- orthorhombic ZrSn2 (space group #70), (010) slab, 7.3 Å film: r2SCAN calculated VBM–CBM gap 0.00 eV
- KAsF6 (space group R-3), (11-20) surface, 11.1 Å film: PET-MAD-S 1.6+D3(BJ) (machine-learned potential) specific surface energy 0.21 J/m^2
- Ti2GaAs3 (space group P-6m2), (11-20) surface, 3.6 Å film: PBE E_vac − EF 4.94 eV
- orthorhombic SnSi3CGe3 (space group #25), neutral Sn on the Si site (Sn_Si) (next to 2 C), 32-atom cell: r2SCAN (remark: doubtful: a label or description may not fit the structure that was computed) average nearest-neighbor outward relaxation at the defect site 0.296 Å
- monoclinic SnPtS2Se2 (space group #12), atomically thin sheet, 1 layer: PBE+D3(BJ) average nearest-neighbor distance ⟨dNN⟩ 2.481 Å, vertical height h between the lowest and highest atoms 3.141 Å, lattice parameter a 3.678 Å, lattice constant b 6.340 Å
- orthorhombic Ga2AlAs3 (space group #44), substitutional In impurity at the Ga site (In_Ga), 1 in 10: SevenNet-0 (machine-learned potential) energy of substitution 0.31 eV
- HfO2 (space group Pca21), (100) surface, 10.5 Å film: LDA (remark: doubtful: it includes the strain energy of another functional's geometry) specific surface energy 1.90 J/m^2
- orthorhombic Pd3Li3Al2 (space group #25), neutral Li on the Al site (Li_Al) (site 2 of 2), 32-atom cell: PBE D(E) averaged from about 0.4 eV below to about 0.4 eV above EF 0.393 states/eV per atom
- TiPI (space group P3m1), sheet, 3 layers: PBE (remark: doubtful) E_vac − EF 3.69 eV
- hexagonal Ta3Nb2VN6 (space group #174): PBE calculated VBM–CBM gap 0.00 eV
- cubic CsBa3 (space group #225): PBE D(E) averaged from about 0.4 eV below to about 0.4 eV above EF 1.214 states/eV per atom, Hill shear modulus 12.21 GPa, Hill Young's modulus EH 29.44 GPa, ΔH_mix from the Im-3m end members Ba and Cs 151.4 meV/atom, νH 0.205
- hcp Rh (space group P63/mmc), (0001) surface, 11.0 Å film: MEAM (force field) specific surface energy 2.53 J/m^2
- Ti2IrPtSi4 (space group Pm), Hf substituting for Ti (site 1 of 2), under +1.5% of biaxial strain in the (100) plane (on the ordered crystal's own axes), 12.5% Hf: LDA D(E) averaged from about 0.4 eV below to about 0.4 eV above EF 0.468 states/eV per atom
- CuPt-type Ga2AsSb, (11-20) slab, 4.2 Å film: LDA calculated VBM–CBM gap 1.23 eV; vs experimental value: bulk GaAs0.5Sb0.5 (alloy, F-43m): band gap 0.81 eV
- Fe2SSe, atomically thin sheet: PBEsol E_vac − EF 4.81 eV
- AlSb (space group R-3m), sheet, 1 layer: rev-vdW-DF2 (remark: doubtful: two programs disagree under rev-vdW-DF2) cleavage energy Ecl 0.49 J/m^2